Simulation summary

W2MoCoB3 (Cmcm) by r2SCAN meta-GGA (remark: metallic, and in good metals electrons carry most of the heat) -> ratio of bulk modulus to shear modulus 1.61, longitudinal elastic wave velocity (vl) 7.04 km/s, vt 4.11 km/s, Debye sound velocity vD 4.56 km/s, characteristic Debye temperature Θ 626 K, minimum lattice thermal conductivity 1.8 W/(m·K)
LaCoNi2 (R-3m) by r2SCAN meta-GGA (remark: metallic, and in good metals electrons carry most of the heat) -> ratio of bulk modulus to shear modulus 3.69, longitudinal elastic wave velocity (vl) 4.23 km/s, vt 1.89 km/s, Debye sound velocity vD 2.13 km/s, characteristic Debye temperature Θ 244 K, minimum lattice thermal conductivity 0.66 W/(m·K)
Sc3ZnC (Pm-3m) by r2SCAN meta-GGA (remark: metallic, and in good metals electrons carry most of the heat) -> ratio of bulk modulus to shear modulus 1.34, longitudinal elastic wave velocity (vl) 7.15 km/s, vt 4.37 km/s, Debye sound velocity vD 4.82 km/s, characteristic Debye temperature Θ 547 K, minimum lattice thermal conductivity 1.3 W/(m·K)
Sc4NiPd3 (P4/mmm) by r2SCAN meta-GGA (remark: metallic, and in good metals electrons carry most of the heat) -> ratio of bulk modulus to shear modulus 2.85, longitudinal elastic wave velocity (vl) 5.13 km/s, vt 2.51 km/s, Debye sound velocity vD 2.82 km/s, characteristic Debye temperature Θ 324 K, minimum lattice thermal conductivity 0.84 W/(m·K)
MgMnInO4 (P4122) by r²SCAN+U -> ratio of bulk modulus to shear modulus 2.74, longitudinal elastic wave velocity (vl) 6.62 km/s, vt 3.28 km/s, Debye sound velocity vD 3.68 km/s, characteristic Debye temperature Θ 484 K, minimum lattice thermal conductivity 1.4 W/(m·K)
BaRhIn5 (P4/mmm) by r2SCAN meta-GGA (remark: metallic, and in good metals electrons carry most of the heat) -> ratio of bulk modulus to shear modulus 1.59, longitudinal elastic wave velocity (vl) 3.65 km/s, vt 2.13 km/s, Debye sound velocity vD 2.37 km/s, characteristic Debye temperature Θ 238 K, minimum lattice thermal conductivity 0.50 W/(m·K)
Nb4FeGa (P4/mcc) by r2SCAN meta-GGA (remark: metallic, and in good metals electrons carry most of the heat) -> ratio of bulk modulus to shear modulus 1.85, longitudinal elastic wave velocity (vl) 6.01 km/s, vt 3.37 km/s, Debye sound velocity vD 3.75 km/s, characteristic Debye temperature Θ 437 K, minimum lattice thermal conductivity 1.1 W/(m·K)
Y2Ni3Ge2 (C2/m) by r2SCAN meta-GGA (remark: metallic, and in good metals electrons carry most of the heat) -> ratio of bulk modulus to shear modulus 2.38, longitudinal elastic wave velocity (vl) 5.07 km/s, vt 2.63 km/s, Debye sound velocity vD 2.94 km/s, characteristic Debye temperature Θ 343 K, minimum lattice thermal conductivity 0.88 W/(m·K)
CaGe2NbO7 (C2) by r2SCAN meta-GGA -> ratio of bulk modulus to shear modulus 3.11, longitudinal elastic wave velocity (vl) 6.52 km/s, vt 3.09 km/s, Debye sound velocity vD 3.48 km/s, characteristic Debye temperature Θ 439 K, minimum lattice thermal conductivity 1.3 W/(m·K)
LaMgIn2 (P4/mmm) by r2SCAN meta-GGA (remark: metallic, and in good metals electrons carry most of the heat) -> ratio of bulk modulus to shear modulus 1.35, longitudinal elastic wave velocity (vl) 4.11 km/s, vt 2.51 km/s, Debye sound velocity vD 2.77 km/s, characteristic Debye temperature Θ 276 K, minimum lattice thermal conductivity 0.57 W/(m·K)
spinel MgSc2Te4 by r²SCAN+rVV10 -> ratio of bulk modulus to shear modulus 3.01, longitudinal elastic wave velocity (vl) 3.86 km/s, vt 1.86 km/s, Debye sound velocity vD 2.09 km/s, characteristic Debye temperature Θ 197 K, minimum lattice thermal conductivity 0.42 W/(m·K)
LaNi2ZnAl4 (Immm) by r2SCAN meta-GGA (remark: metallic, and in good metals electrons carry most of the heat) -> ratio of bulk modulus to shear modulus 1.67, longitudinal elastic wave velocity (vl) 5.75 km/s, vt 3.32 km/s, Debye sound velocity vD 3.69 km/s, characteristic Debye temperature Θ 428 K, minimum lattice thermal conductivity 1.0 W/(m·K)
NdCr4Al8 (I4/mmm) by r2SCAN meta-GGA (remark: metallic, and in good metals electrons carry most of the heat) -> ratio of bulk modulus to shear modulus 1.14, longitudinal elastic wave velocity (vl) 6.89 km/s, vt 4.38 km/s, Debye sound velocity vD 4.82 km/s, characteristic Debye temperature Θ 563 K, minimum lattice thermal conductivity 1.3 W/(m·K)
C10H5F4MnO2 (P-1) by r²SCAN+rVV10 -> ratio of bulk modulus to shear modulus 2.71, longitudinal elastic wave velocity (vl) 3.06 km/s, vt 1.52 km/s, Debye sound velocity vD 1.71 km/s, characteristic Debye temperature Θ 231 K, minimum lattice thermal conductivity 0.70 W/(m·K)
Sr2NiAuAs2 (P-6m2) by r2SCAN meta-GGA (remark: metallic, and in good metals electrons carry most of the heat) -> ratio of bulk modulus to shear modulus 1.92, longitudinal elastic wave velocity (vl) 4.08 km/s, vt 2.26 km/s, Debye sound velocity vD 2.52 km/s, characteristic Debye temperature Θ 262 K, minimum lattice thermal conductivity 0.59 W/(m·K)
Rh4Ir5 (I4/mmm) by r2SCAN meta-GGA (remark: metallic, and in good metals electrons carry most of the heat) -> ratio of bulk modulus to shear modulus 1.63, longitudinal elastic wave velocity (vl) 5.79 km/s, vt 3.36 km/s, Debye sound velocity vD 3.73 km/s, characteristic Debye temperature Θ 461 K, minimum lattice thermal conductivity 1.2 W/(m·K)
LiAl(CN2)2 (Pbcn) by r2SCAN meta-GGA -> ratio of bulk modulus to shear modulus 2.20, longitudinal elastic wave velocity (vl) 8.41 km/s, vt 4.47 km/s, Debye sound velocity vD 5.00 km/s, characteristic Debye temperature Θ 694 K, minimum lattice thermal conductivity 2.1 W/(m·K)
YPd6In (P4/mmm) by r2SCAN meta-GGA (remark: metallic, and in good metals electrons carry most of the heat) -> ratio of bulk modulus to shear modulus 3.19, longitudinal elastic wave velocity (vl) 4.45 km/s, vt 2.09 km/s, Debye sound velocity vD 2.36 km/s, characteristic Debye temperature Θ 275 K, minimum lattice thermal conductivity 0.74 W/(m·K)
CrPt2Si3 (Pmc21) by r2SCAN meta-GGA (remark: metallic, and in good metals electrons carry most of the heat) -> ratio of bulk modulus to shear modulus 2.01, longitudinal elastic wave velocity (vl) 5.50 km/s, vt 3.01 km/s, Debye sound velocity vD 3.35 km/s, characteristic Debye temperature Θ 415 K, minimum lattice thermal conductivity 1.1 W/(m·K)
Hf2RhGa3 (P63/mmc) by r2SCAN meta-GGA (remark: metallic, and in good metals electrons carry most of the heat) -> ratio of bulk modulus to shear modulus 2.33, longitudinal elastic wave velocity (vl) 4.53 km/s, vt 2.36 km/s, Debye sound velocity vD 2.65 km/s, characteristic Debye temperature Θ 308 K, minimum lattice thermal conductivity 0.79 W/(m·K)
CaMg2SbAs (P3m1) by r²SCAN+rVV10 -> ratio of bulk modulus to shear modulus 1.44, longitudinal elastic wave velocity (vl) 5.07 km/s, vt 3.05 km/s, Debye sound velocity vD 3.37 km/s, characteristic Debye temperature Θ 341 K, minimum lattice thermal conductivity 0.72 W/(m·K)
Sr3AgSbO6 (R-3c) by r2SCAN meta-GGA -> ratio of bulk modulus to shear modulus 2.06, longitudinal elastic wave velocity (vl) 5.31 km/s, vt 2.89 km/s, Debye sound velocity vD 3.22 km/s, characteristic Debye temperature Θ 390 K, minimum lattice thermal conductivity 1.0 W/(m·K)
Ni3Rh4Ir2 (C2/m) by r2SCAN meta-GGA (remark: metallic, and in good metals electrons carry most of the heat) -> ratio of bulk modulus to shear modulus 1.98, longitudinal elastic wave velocity (vl) 5.62 km/s, vt 3.09 km/s, Debye sound velocity vD 3.44 km/s, characteristic Debye temperature Θ 437 K, minimum lattice thermal conductivity 1.2 W/(m·K)
BaAg2SnTeSe3 (P1) by r²SCAN+rVV10 -> ratio of bulk modulus to shear modulus 2.37, longitudinal elastic wave velocity (vl) 2.90 km/s, vt 1.50 km/s, Debye sound velocity vD 1.68 km/s, characteristic Debye temperature Θ 163 K, minimum lattice thermal conductivity 0.35 W/(m·K)
SrZr4N6 (Cmcm) by r2SCAN meta-GGA -> ratio of bulk modulus to shear modulus 1.74, longitudinal elastic wave velocity (vl) 7.37 km/s, vt 4.21 km/s, Debye sound velocity vD 4.68 km/s, characteristic Debye temperature Θ 586 K, minimum lattice thermal conductivity 1.6 W/(m·K)
Sr5Au2Bi5 (C2/m) by r²SCAN+rVV10 (remark: metallic, and in good metals electrons carry most of the heat) -> ratio of bulk modulus to shear modulus 2.33, longitudinal elastic wave velocity (vl) 2.81 km/s, vt 1.47 km/s, Debye sound velocity vD 1.64 km/s, characteristic Debye temperature Θ 153 K, minimum lattice thermal conductivity 0.31 W/(m·K)
Hf2CoP (P21/m) by r2SCAN meta-GGA (remark: metallic, and in good metals electrons carry most of the heat) -> ratio of bulk modulus to shear modulus 1.83, longitudinal elastic wave velocity (vl) 5.09 km/s, vt 2.86 km/s, Debye sound velocity vD 3.19 km/s, characteristic Debye temperature Θ 376 K, minimum lattice thermal conductivity 0.95 W/(m·K)
NbMo3Ga2C2 (P3m1) by r2SCAN meta-GGA (remark: metallic, and in good metals electrons carry most of the heat) -> ratio of bulk modulus to shear modulus 1.96, longitudinal elastic wave velocity (vl) 6.31 km/s, vt 3.48 km/s, Debye sound velocity vD 3.88 km/s, characteristic Debye temperature Θ 484 K, minimum lattice thermal conductivity 1.3 W/(m·K)
Tb3FeAlS7 (P63) by r2SCAN meta-GGA -> ratio of bulk modulus to shear modulus 1.98, longitudinal elastic wave velocity (vl) 4.64 km/s, vt 2.55 km/s, Debye sound velocity vD 2.84 km/s, characteristic Debye temperature Θ 309 K, minimum lattice thermal conductivity 0.72 W/(m·K)
Sr3Ga2(SeO3)6 (R-3c) by r2SCAN meta-GGA -> ratio of bulk modulus to shear modulus 1.97, longitudinal elastic wave velocity (vl) 4.63 km/s, vt 2.54 km/s, Debye sound velocity vD 2.84 km/s, characteristic Debye temperature Θ 343 K, minimum lattice thermal conductivity 0.89 W/(m·K)
CaGa4Se7 (Pmn21) by r²SCAN+rVV10 -> ratio of bulk modulus to shear modulus 1.59, longitudinal elastic wave velocity (vl) 3.10 km/s, vt 1.81 km/s, Debye sound velocity vD 2.01 km/s, characteristic Debye temperature Θ 200 K, minimum lattice thermal conductivity 0.42 W/(m·K)
V2MoAl (P42/mmc) by r2SCAN meta-GGA (remark: metallic, and in good metals electrons carry most of the heat) -> ratio of bulk modulus to shear modulus 2.89, longitudinal elastic wave velocity (vl) 6.55 km/s, vt 3.19 km/s, Debye sound velocity vD 3.58 km/s, characteristic Debye temperature Θ 440 K, minimum lattice thermal conductivity 1.2 W/(m·K)